OFR2 run on Heusler GeLiNi2 finished: electronic DOS in a window of about ±0.4 eV centered on the Fermi energy = 0.594 states/eV per atom